Calculated properties

Calculations on a (100)-oriented surface of ordered Cd0.8Zn0.2Te (I-4) (10.1 Å thick film) with r2SCAN yield a conduction band minimum below the vacuum level of 4.0 eV. With PBEsol, we obtain for a (11-20)-oriented surface of Sn2Pb3STe4 (R3m) (8.9 Å thick film) a conduction band minimum below the vacuum level of 3.9 eV. Calculations on a (0001)-oriented surface of AcAt3 (P6_3/m) (7.4 Å thick film) with HSE06 yield a conduction band minimum below the vacuum level of 3.2 eV. Calculations on a (110)-oriented surface of HfNH (F-43m) (7.0 Å thick film) with TASK yield a conduction band minimum below the vacuum level of 1.4 eV. Calculations on a (11-20)-oriented surface of KN3 (R-3m) (8.3 Å thick film) with HSE06 yield a conduction band minimum below the vacuum level of 0.9 eV. With LDA, we obtain for a two-dimensional crystal of HfTeSe4 (P2/m) (thickness of 3 layers) a conduction band minimum below the vacuum level of 4.9 eV. With HSE12, we obtain for the (11-20) surface of MgLa2SnO6 (R-3) (11.4 Å film) a conduction band minimum below the vacuum level of 2.4 eV. With r2SCAN, we obtain for the neutral V_P defect in a sheet of ZrP2O6F2 (33-atom simulation cell) a conduction band minimum below the vacuum level of 5.7 eV.